At the r2SCAN+U level, CoO$_{2}$Rb (I-42d) shows a theoretical density of 4.56 g/cm3. When CoO2Rb (orthorhombic, Pbca) is measured, the density is 4.46 g/cm³ (powder, directly measured, not X-ray density).

According to RPBE against the same mixture, Ba$_{5}$O$_{10}$Ta$_{2}$ (C2) (compare: mixture) has an energy above the competing-phase mixture (RPBE) of 45 meV atom⁻¹.

At the VASP (PBE, rigid bands) level, H|Si1Ge1|H at −1% strain with 15×10¹² holes per cm² shows a Stark shift of E$_{g}$ of -68 meV, an applied gate bias of -0.944 V and a gate-stack CET of 1.71 nm.

According to r²SCAN, PdSr (Cmcm) has a bulk modulus K of 43 GPa.

According to our DFT code (PBEsol), Si: silicon with 1 B and 1 Sn added, and 3 Si removed, in charge state −1, structure adf9e2 has an energy relative to the initial configuration of -1.09 eV.

According to r²SCAN, Li$_{3}$NaO$_{4}$Si (P1) has a ΔE$_{f}$ of -2.5 eV per atom.

According to HSE06, orthorhombic Cl$_{2}$Pb has a calculated bandgap of 4.0 eV. In experiments on Cl2Pb (Pnma), the band gap is 4.88 eV (orthorhombic, 298 K).

According to r²SCAN, Mg4Rh3PtGa (I4mm) has a theoretical density of 8.11 g/cm3, a formation energy with respect to competing phases of 28 meV atom⁻¹, a cohesive energy of 4.18 eV per atom and a density of states at the Fermi energy of 0.21 per eV per atom.

According to PBE, a N$_{2}$NbSc(10-12) slab (P6$_{3}$/mmc) has a workfunction of 4.0 eV.

According to r²SCAN, LaMg3Ru2 (P6/mmm) has a total magnetic moment per atom of 0.2 μB per atom.

At the HSE06 level, PdS6Cl2 (P21/c) shows a calculated bandgap of 3.0 eV.

At the r²SCAN level, an AsK$_{2}$Pd$_{3}$(10-11) slab (R-3m) shows a specific surface energy of 0.4 J m-2.